Simulation summary

- tetragonal Cs2ZrF4Br2 (No. 123): PBEsol mean atomic volume 25.4 Å³/atom
- rhombohedral RbTe2Se6 (No. 166), at 2 GPa: r²SCAN electronic DOS in a window of about ±0.4 eV centered on the Fermi energy 0.440 states/eV per atom
- tetragonal CuGaI4 (No. 82): LDA (remark: doubtful) electron effective mass 0.80 m₀
- cubic sodium tetrathioarsenate (No. 217): PBEsol+D3 mean atomic volume 20.8 Å³/atom
- orthorhombic AlB2N3 (No. 44), +0.75% shear strain between [010] and [001]: mBJ reciprocal of the direction-averaged inverse hole effective mass 0.804 m₀
- SnGeSi2O8 (P1): r²SCAN electron effective mass 0.70 m₀
- trigonal AuCu2I3 (No. 156): PBEsol mean atomic volume 28.6 Å³/atom
- 24R-carborundum (No. 160), +0.75% biaxial strain in the (0001) plane: MACE-MPA-0 (machine-learned potential) E_strained − E_unstrained 2.101 meV/atom, ⟨σ_∥⟩ (tension positive) 4.207 GPa
- hexagonal YAg2 (No. 191): PBEsol bulk elastic modulus 77 GPa
- trigonal TiCrTe2 (No. 164): PBE (remark: doubtful) electronic DOS in a window of about ±0.2 eV centered on the Fermi energy 0.598 states/eV per atom
- monoclinic PtPdAu2 (No. 10): MACE-MPA-0 (machine-learned potential) enthalpy of formation -0.01 eV/atom
- tetragonal Pb2SnTiO6 (No. 99), +2% biaxial strain in the (001) plane: PBEsol a-axis lattice constant 5.727 Å, lattice constant c 4.086 Å, D_calc 8.389 g/cm³, avg. NN distance r_NN 2.057 Å, minimum first-shell coordination distance d_min of Ti 1.753 Å, first-shell Ti bond distance (max.) 1.995 Å